We ran r2SCAN+rVV10 on C substituting for Si at the coincidence interface of C54 TiSi2(001) with two sheets of graphene (substituting on the most compressed Si site, one solute atom per 0.59 nm², matched at 1:4 surface cells, rotated by 0.1°, graphene strained by -2.8% and -3.4%, with a the shortest axis and c the longest) (remark: not checked against measurements; an idealized interface, with no sites tried inside the graphene) and found that its segregation energy from its most stable form, off the lattice sites beside an empty Si site, in bulk TiSi2 (negative if bound) is -0.44 eV.